According to LC-ωPBE-D3(BJ)/SMD//B3LYP-D4, the aqueous cleavage of the Si-Ge bond of Si(OH)-Ge at a corner of a ten-atom cage cut from silicon and capped with H, as on a (111) face, with Si elsewhere (a cluster model of SiGe) by HF2⁻ (1 M etchant, 3 more waters treated explicitly, associative channel) (remark: this method missed its lab check; no saddle was found, so a constrained structure stands in for it) has a Gibbs energy of the second transition state relative to the separated reactants (Si-Ge breaks, 25 °C) of 85.5 kJ/mol.
According to PBE0-D3(BJ)/SMD//B3LYP-D4, the aqueous cleavage of the Si-O bond of Si(C(CH3)3)(OH)2-OSiH3 (a cluster model of a low-k film or a silane's monolayer) by acid hydrolysis with H3O⁺ (3 further explicit waters, etchant at 1 mol/L, associative path) (remark: this method missed its lab check; in ωB97M-V/SMD it lies below a neighboring minimum, so is no barrier from that side; probably too high, as the hydronium must stay beside the bond) has a Gibbs energy of the second transition state relative to the separated reactants (Si-O breaks, 25 °C) of 101.9 kJ/mol.
According to ωB97M-V/SMD//B3LYP-D4, aqueous Mo-O scission with HBr as the etching species (MoO2(OH)-OMoO2OH cluster for MoO3) (microsolvated by 3 additional H2O, c(preassociated etchant) = 1 mol/L, entering ligand first adds to the metal center) (remark: this method missed its lab check; the vibrations don't confirm a saddle; includes the metal's uptake of water; the metal may hold too few waters; forms with a further bridge, which can be much lower, were left out) has a Gibbs energy of the second transition state relative to the separated reactants (Mo-O breaks, 25 °C) of 35.3 kJ/mol.
At the DLPNO-CCSD(T)/CBS//B3LYP-D4 plus ωB97M-V/SMD solvation level, the aqueous oxidation of the Si-P bond of SiH2(OH)-PH2 (a cluster model of phosphorus-doped silicon) by H2O2 (with 3 extra water molecules treated explicitly, 1 mol L⁻¹ etchant, oxidation via a multistep mechanism) (remark: this method missed its lab check; in ωB97M-V/SMD it lies below a neighboring minimum, so is no barrier from that side) shows a Gibbs energy of the second transition state relative to the separated reactants (2 H transfers, 25 °C) of 90.6 kJ/mol.
At the r2SCAN-D4/SMD//B3LYP-D4 level, the aluminum silicate model compound SiF3-OAl(OH)2(H2O) undergoing Si–O cleavage by HF2⁻ in aqueous medium (1 M etchant, 3 more waters treated explicitly, associative channel) (remark: this method missed its lab check; in ωB97M-V/SMD it lies below a neighboring minimum, so is no barrier from that side; includes the metal's uptake of water; the metal may hold too few waters; forms with a further bridge, which can be much lower, were left out) shows a Gibbs energy of the second transition state relative to the separated reactants (2 H transfers, 25 °C) of -42.2 kJ/mol.
According to PBE0-D3(BJ)/SMD//B3LYP-D4, the breaking of the Si-N bond by HF2⁻(aq) in SiN_x modeled as the cluster Si(NHSiH3)2(NH2)-NHSiH3 (1 M etchant, 3 more waters treated explicitly, associative channel) (remark: this method missed its lab check; in ωB97M-V/SMD it lies below a neighboring minimum, so is no barrier from that side) has a Gibbs energy of the second transition state relative to the separated reactants (2 H transfers, 25 °C) of 41.7 kJ/mol.
According to PBE0-D3(BJ)/SMD//B3LYP-D4, ethylenediamine-assisted hydrolysis of the Si–O bond in Si(OSiH3)3-OH (SiO2 cluster model) in aqueous solution (1 M etchant, 3 more waters treated explicitly, associative channel) (remark: this method missed its lab check; in ωB97M-V/SMD it lies below a neighboring minimum, so is no barrier from that side) has a Gibbs energy of the second transition state relative to the separated reactants (H transfer, 25 °C) of 34.9 kJ/mol.
According to ωB97M-V/C-PCM//B3LYP-D4, the aqueous scission of the silicon–oxygen bond in SiH2(GeH3)-OH (a molecular model for SiGe) by HF in the presence of H3O⁺ (associative reaction path, 1 M etchant as a preformed complex, 3 added explicit waters) (remark: this method missed its lab check; no saddle was found, so a constrained structure stands in for it) has a Gibbs energy of the second transition state relative to the separated reactants (Si-O breaks, 25 °C) of 21.9 kJ/mol.
At the r2SCAN-D4/SMD//B3LYP-D4 level, the aqueous cleavage of the Si-P bond of SiH2(OH)-PH2 (a cluster model of phosphorus-doped silicon) by OH⁻ with N(CH3)4⁺ (associative reaction path, 1 M etchant as a preformed complex, 3 added explicit waters) (remark: this method missed its lab check; in ωB97M-V/SMD it lies below a neighboring minimum, so is no barrier from that side) shows a Gibbs energy of the second transition state relative to the separated reactants (Si-P breaks, 25 °C) of 4.6 kJ/mol.
At the ωB97M-V/SMD//B3LYP-D4 level, acid hydrolysis of the Si–O bond in the SiO2 cluster model Si(OH)F2-OSiH3 by aqueous H3O⁺ (1 M etchant, 4 more waters treated explicitly, associative channel) (remark: this method missed its lab check; in ωB97M-V/SMD it lies below a neighboring minimum, so is no barrier from that side; probably too high, as the hydronium must stay beside the bond) shows a Gibbs energy of the second transition state relative to the separated reactants (H transfer, 25 °C) of 50.8 kJ/mol and a Gibbs energy of the third transition state relative to the separated reactants (H transfer, 25 °C) of 53.5 kJ/mol.
According to ωB97M-V/SMD//B3LYP-D4, Ge–Se bond oxidation in GeH2(OH)-SeGeH3 (GeSe cluster model) by aqueous Br2 (with 3 extra water molecules treated explicitly, 1 mol L⁻¹ etchant, oxidation via a multistep mechanism) (remark: this method missed its lab check; no saddle was found, so a constrained structure stands in for it) has a Gibbs energy of the second transition state relative to the separated reactants (Ge-O forms, Ge-Se breaks and Br-Br breaks, 25 °C) of 6.5 kJ/mol.
At the r2SCAN-D4/SMD//B3LYP-D4 level, aqueous-phase Si–N bond breaking by H3PO4 in silicon nitride modeled by the Si(OH)3-NHSi(OH)3 cluster (1 M etchant, 3 more waters treated explicitly, associative channel) (remark: this method missed its lab check; in ωB97M-V/SMD it lies below a neighboring minimum, so is no barrier from that side) shows a Gibbs energy of the second transition state relative to the separated reactants (H transfer, 25 °C) of 0.5 kJ/mol.
According to LC-ωPBE-D3(BJ)/SMD//B3LYP-D4, the aqueous cleavage of the Ge-Se bond of GeH2(OH)-SeGeH3 (a cluster model of GeSe) by acid hydrolysis with H3O⁺ (3 further explicit waters, etchant at 1 mol/L, associative path) (remark: this method missed its lab check; the vibrations don't confirm a saddle; probably too high, as the hydronium must stay beside the bond) has a Gibbs energy of the second transition state relative to the separated reactants (Ge-O forms, 25 °C) of 102.1 kJ/mol.
According to ωB97M-V/C-PCM//B3LYP-D4, the SiF3-OSi(CH3)3 cluster (model of a silylated oxide or low-k film) undergoing Si-O bond scission by water in aqueous solution (associative mechanism, in pure water, 3 extra water molecules treated explicitly) (remark: this method missed its lab check; in ωB97M-V/SMD it lies below a neighboring minimum, so is no barrier from that side) has a Gibbs energy of the second transition state relative to the separated reactants (H transfer, 25 °C) of 36.0 kJ/mol.
At the ωB97M-V/C-PCM//B3LYP-D4 level, the aqueous cleavage of the Si-C bond of Si(OH)-CH2 at a corner of the cage Si4(CH2)6, whose other corners bear H (a cluster model of SiC) by water (3 additional explicit waters, pure water, dissociative mechanism) (remark: this method missed its lab check; no saddle was found, so a constrained structure stands in for it) shows a Gibbs energy of the second transition state relative to the separated reactants (Si-O forms, 25 °C) of 115.7 kJ/mol.
According to r2SCAN-D4/SMD//B3LYP-D4, the reaction in which two HF molecules split the Si–O bond of Si(CH3)(OH)2–OSi(OH)3 (a cluster model of a low-dielectric-constant organosilicate) in water (associative reaction path, 1 M etchant as a preformed complex, 3 added explicit waters) (remark: this method missed its lab check; in ωB97M-V/SMD it lies below a neighboring minimum, so is no barrier from that side) has a Gibbs energy of the second transition state relative to the separated reactants (Si-O breaks and 2 H transfers, 25 °C) of 41.4 kJ/mol.
At the ωB97M-V/SMD//B3LYP-D4 level, the cleavage of the Si–Ge bond by aqueous F⁻ in the SiH2F-GeH3 cluster model of SiGe (1 M etchant, 3 more waters treated explicitly, associative channel) (remark: this method missed its lab check) shows a Gibbs energy of the second transition state relative to the separated reactants (Si-Ge breaks, 25 °C) of 32.3 kJ/mol and a Gibbs energy of the second intermediate relative to the separated reactants (with the bond broken and a new group on the center, 25 °C) of 27.5 kJ/mol.
At the PBE0-D3(BJ)/SMD//B3LYP-D4 level, F⁻-induced scission of the Si-Br bond of the halogen-etched Si model cluster Si(SiH3)3-Br in water (1 further explicit water, etchant at 1 mol/L, associative path) (remark: this method missed its lab check; no saddle was found, so a constrained structure stands in for it; with so few waters the separated reactants lie too high, so the etchant seems too reactive) shows a Gibbs energy of the second transition state relative to the separated reactants (Si-Br breaks, 25 °C) of -65.0 kJ/mol.
At the LC-ωPBE-D3(BJ)/SMD//B3LYP-D4 level, the Si-Si bond-breaking attack of HF2⁻(aq) on the SiH(SiH3)2-SiH3 cluster model of silicon (1 further explicit water, etchant at 1 mol/L, associative path) (remark: this method missed its lab check; no saddle was found, so a constrained structure stands in for it; with so few waters the separated reactants lie too high, so the etchant seems too reactive) shows a Gibbs energy of the second transition state relative to the separated reactants (Si-Si breaks, 25 °C) of 140.0 kJ/mol.
At the ωB97M-V/C-PCM//B3LYP-D4 level, cleavage of the SiF-Si back bond (the Si-Si bond) by aqueous HF2⁻ and NH4⁺ at a corner of a ten-atom Si cluster capped with H, representing a Si(111) face (associative reaction path, 1 M etchant as a preformed complex, 3 added explicit waters) (remark: this method missed its lab check; no saddle was found, so a constrained structure stands in for it) shows a Gibbs energy of the second transition state relative to the separated reactants (Si-Si breaks, 25 °C) of 93.9 kJ/mol.
According to LC-ωPBE-D3(BJ)/SMD//B3LYP-D4, aqueous-phase scission of the yttrium–oxygen bond in Y(OH)F(H2O)-OY(OH)2(H2O) (a molecular model for Y2O3) by the HF2⁻ ion (plus 3 explicit H2O, etchant conc. 1 M, route beginning with attachment of the incoming group to the metal) (remark: this method missed its lab check; includes the metal's uptake of water; the metal may hold too few waters; forms with a further bridge, which can be much lower, were left out) has a Gibbs energy of the second transition state relative to the separated reactants (Y-F forms, 25 °C) of -91.1 kJ/mol, a Gibbs energy of the second intermediate relative to the separated reactants (with the bond whole and a new group other than water on the metal, 25 °C) of -136.2 kJ/mol and a Gibbs energy of the third transition state relative to the separated reactants (Y-O forms and Y-O breaks, 25 °C) of -88.8 kJ/mol.
According to LC-ωPBE-D3(BJ)/SMD//B3LYP-D4, the aqueous cleavage of the Sc-N bond of ScCl2(H2O)-NHSc(OH)2(H2O) (a cluster model of ScN) by HF with H3O⁺ (3 further explicit waters, etchant at 1 mol/L, its parts already together, a path on which the metal first binds the new group) (remark: this method missed its lab check; no saddle was found, so a constrained structure stands in for it; a structure keeps a stray imaginary mode; includes the metal's uptake of water; the metal may hold too few waters; forms with a further bridge, which can be much lower, were left out) has a Gibbs energy of the second transition state relative to the separated reactants (Sc-N breaks, 25 °C) of -123.3 kJ/mol.